| Compound | Symmetry | System | Method | Near-Fermi-level density of states (DOS, window half-width ≈ 0.2 eV) [states/eV per atom] |
|---|---|---|---|---|
| V4ZnAlC2 | P-6m2 | (11-20) surface, 4.3 Å film | r²SCAN+D3(BJ) | 0.542 |